First-principles data

Calculations on tetragonal lanthanum vanadate (I4_1/a) with r²SCAN yield a modulus of rigidity of 48 GPa and an E of 129 GPa.